Calculated properties

harmonic transition-state theory on r²SCAN+rVV10//rev-vdW-DF2 run on Si3H8* → SiH3SiHSiH3* + H* step on Si-terminated Mo3Si(110) at a CO precoverage of 3.0 nm⁻², cell cross-section 1.35 nm^2 (remark: the same calculation in rev-vdW-DF2 missed its lab check on clean surfaces' barriers; an adsorbate has partly split) finished: log10 of the backward rate constant in s⁻¹ (300 °C, per site at unit coverages) = 6.7
rev-vdW-DF2 run on β-Si3N4(0001) with NH2 and NH coverages of 6.0 and 6.0 nm⁻², band of the free N-H stretch of hydrogen-bonded NH2 bonded to Hf and Si (the higher in wavenumber of 2 such; one mode per cell) at the reacting site before the step N-H* + N-Hf(NH2)3* → (N)2Hf(NH2)2* + NH3 (earlier: HfCl4 binds at N-H and loses Cl as HCl, then NH3 replaces the grafted group's Cl with NH2, releasing HCl (three times)), supercell cross-section 1.5 nm² (remark: such values missed their lab check in r2SCAN+rVV10) finished: harmonic wavenumber = 3442 cm-1
DD-PBE0 on HSE06 geometries run on tetragonal SrTiO3 [I4/mcm], Ag on Ti's site, charge 0, spin 1/2, about C1 symmetry (remark: this charge is never the stable one; some of the distortion may be the host's own) finished: net spin on all the Ag atoms = 0.36 electrons, net spin on all the O atoms = 0.58 electrons, net spin on all the Sr atoms = -0.01 electrons, net spin on all the Ti atoms = 0.06 electrons
LAK with a full core hole on r²SCAN geometries run on a-Ga-Zn-O (cation ratio Ga:Zn = 5:1), O atom (neighbours Ga at 1.87 Å (which has 4 O), Ga at 1.89 Å (4 O), Ga at 2.03 Å (5 O), Zn at 2.49 Å (5 O)), defect-free quenched configuration #8, spectral broadening 1 eV, measured ZnO peak used as the energy calibration standard (remark: such values missed their lab check; a learned potential made the glass) finished: onset of the O K-edge absorption (where the cross-section reaches 0.25 Mb) = 532.68 eV, centroid of the O K-edge absorption (over 528 to 548 eV) = 538.87 eV, peak energy of the O K-edge absorption (1st of 3 peaks) = 534.4 eV, peak energy of the O K-edge absorption (2nd of 3 peaks) = 538.6 eV, peak energy of the O K-edge absorption (3rd of 3 peaks) = 546.9 eV
PBEsol at r²SCAN's lattice run on cubic Y2O3 [Ia-3], Ge on Y's site next to interstitial O, charge +1, C1 symmetry finished: bond length O-O (at the defect) = 1.464 Å
RPBE on rescaled r²SCAN geometries run on MoP [P-6m2], cleavage along the (10-11) plane, WC-type, cleaved between atomic layers 1.75 Å apart to give Mo- and P-terminated surfaces (remark: not checked against measurements) finished: relaxed work of separation (both faces together, in the 1×1 cell) = 3.53 J/m², rigid work of separation (both faces together, unrelaxed) = 3.99 J/m², peak traction (in rigid separation, estimated at r2SCAN's peak opening) = 33.5 GPa
r²SCAN+rVV10 run on clean AlAs(110), reaction Sb(CH3)3(g) → Sb(CH3)2* + CH3* (dissociative adsorption; Sb(CH3)2 goes to the As atom and CH3 to the Al atom) at two bonded surface atoms (bare Al and bare As), 1.36 nm² cell finished: zero-point correction to the activation barrier (from the adsorbed state) = -0.08 eV, zero-point correction to the transition-state energy (relative to the separated reactants) = -0.03 eV, zero-point correction to the adsorption energy before reaction = 0.05 eV, zero-point correction to the reaction energy (from the separated reactants to the product) = 0.01 eV
harmonic transition-state theory on optB88-vdW//rev-vdW-DF2 run on reaction Ru(MeCp)2* → Ru(cyclo[C(CH2)CHCHCHCH])(MeCp)* + H* on Ru(0001) precovered with 1.3 (MeCp) per nm², cell cross-section 1.59 nm^2 (remark: the same calculation in rev-vdW-DF2 missed its lab check on clean surfaces' barriers; any barrier to entering the layer is left out; may be too fast, as any rise to the separated fragments isn't counted) finished: log10 of the reaction probability per collision from the gas (300 °C, if the layer doesn't block it) = -0.6